V₃W₃Ge₂(10-10) surface [No. 155], 7.9 Å film
functional: vdW-DF3-opt2
work function: 4.45 eV

VW₈Mo₄(10-11) surface [No. 166], 3.8 Å film
functional: hybrid DFT (HSE06)
density of states within about 0.2 eV of the Fermi level: 0.788 states/eV per atom

BaCuSi [No. 129]
functional: DFT-PBEsol
bulk modulus: 21 GPa

ordered Mg₀.₅Hg₀.₅SiAs₂ [No. 82], antimony on the silicon site (Sb_{Si}) (site 2 of 2), 1 in 16
functional: PBEsol+D3(BJ)
remark: doubtful: it includes the strain energy of another functional's geometry
substitution energy: 1.41 eV

GdPdSb(10-10) surface [No. 186], 3.9 Å film
functional: MACE-MPA-0 (machine-learned potential)
surface energy: 1.18 J/m²

WOBr₂I₂ [No. 12]
functional: vdW-DF-cx
density of states within about 0.4 eV of the Fermi level: 0.274 states/eV per atom
shear modulus (Hill average): 24.88 GPa
Young's modulus (Hill average): 61.56 GPa
Poisson's ratio (Hill average): 0.237

Sn5C3Ge2 [P3m1]
functional: DFT (r2SCAN)
lattice constant a: 3.837 Å
lattice constant c: 16.23 Å

ramsdellite-type TiO₂, gold on the titanium site (Au_{Ti}), 1 in 8
functional: r²SCAN+rVV10
net spin moment of the cell: 1 μB
largest spin moment on one atom: 0.378 μB

KC [No. 142], phosphorus on the carbon site (P_{C}), 1 in 16
functional: Hartree-Fock
remark: doubtful: the cell isn't fully relaxed
net spin moment of the cell: 1 μB
largest spin moment on one atom: 0.574 μB

Cs₂TlVF₆, (110) thin film, about 13 Å thick, with Cl for the outermost F
functional: DFT-PBEsol
mean distance to the nearest neighbour: 2.259 Å
height between the outermost atoms: 12.93 Å
distance from a replaced site to the nearest atom of the rest of the film: 2.302 Å

Ti₇PtC₅ [No. 166], middle pair
functional: r²SCAN+SOC
remark: doubtful: it includes the strain energy of another functional's geometry
interaction energy of the pair (negative for attraction): -0.467 eV

ordered W₀.₄Mo₀.₆S₀.₄Se₁.₆ [No. 8], nanosheet, 1 layer
functional: r²SCAN+D3(BJ)
ionization energy: 5.55 eV